Simulation summary

* Al₇PAs₆ (R3m): LDA average electron effective mass 0.38 m0
* In2GaAlSb4 (Amm2), +1% biaxial strain in the (001) plane: MACE-MPA-0 (machine-learned potential) strain energy 1.090 meV/atom, mean in-plane stress σ∥ (positive = tensile) 0.527 GPa